Computed values

compound & space group & system & functional & volume [Å³ per atom] \\
\hline
MgZr3 & Pm-3m & - & EAM (force field) & 23 \\
Rb$_{2}$SeBr$_{6}$ & Fm-3m, #225 & - & PET-OMat-S (machine-learned potential) & 36 \\
In$_{2}$Ga$_{2}$AlAs$_{5}$ & R3m, #160 & uniaxially strained by +1% along [1-100] & DFT (PBE) & 26 \\
V$_{2}$FeB$_{2}$ & Pmc2$_{1}$, #26 & - & DFT (PBE) & 9 \\